First-principles data

* Hf4ZnC2N (space group R-3m): Ziman's formula (on r2SCAN's electron-phonon coupling, with PBEsol's spin-orbit correction) temperature coefficient of resistivity (TCR) due to electron-phonon scattering at 300 K 0.418 % per K
* Tb3Co2Zn3 (space group Cmcm, no. 63), double counting: fixed, bands: r2scan, kelvin: 600, wavelength: 5000: r2SCAN+DMFT at 600 K with a fixed double counting, paramagnetic, from the conductivity under 0.5 eV DMFT plasma frequency from the optical conductivity below 0.5 eV 4.20 eV
* Li2ZnSnTe4 (space group I-42m, no. 121): hybrid DFT (HSE06) calculated energy gap 1.4 eV
* SrLa2Te4 (space group I-42d, no. 122): DFT (r2SCAN) κL along a at 300 K (BTE, r2SCAN) 1.02 W m⁻¹ K⁻¹, lattice thermal cond. κ_latt ∥ b (T = 300 K, r2SCAN, Boltzmann eq.) 1.02 W m⁻¹ K⁻¹, c-axis phonon thermal conductivity κph at T = 300 K (Boltzmann transport equation, r²SCAN meta-GGA) 1.05 W m⁻¹ K⁻¹, phonon mean-free-path at a normalised accumulated thermal conductivity of 0.5 at 300 K (Peierls–Boltzmann equation, r²SCAN) 8.0 nm, r2SCAN-BTE orientationally averaged lattice thermal conductivity at 300 K in the isotopically pure limit 1.04 W m⁻¹ K⁻¹, four-phonon contribution to the total scattering rate of heat-carrying phonons at 300 K (BTE, r2SCAN) 9.5 %